DFT results

r²SCAN predicts that Mo$_{15}$Se$_{19}$ in P6$_{3}$/m has a g(E$_{F}$) of 0.50 per eV per atom.
r²SCAN predicts that Hf2Ni3Rh3 in Pmmm has a g(E$_{F}$) of 0.42 per eV per atom.
r²SCAN predicts that TiW in Pbcm has a g(E$_{F}$) of 1.25 per eV per atom.
r²SCAN gives Nb$_{2}$MnRu in P4/mmm a g(E$_{F}$) of 0.53 per eV per atom.
r²SCAN predicts that LaAg2Sn in Fm-3m has a g(E$_{F}$) of 0.43 per eV per atom.
r²SCAN predicts that Sc2RhB6 in Pbam has a g(E$_{F}$) of 0.30 per eV per atom.
r²SCAN gives MgZr2Cu in P4mm a g(E$_{F}$) of 0.48 per eV per atom.
r²SCAN predicts that TmAuIn in P-62m has a g(E$_{F}$) of 0.31 per eV per atom.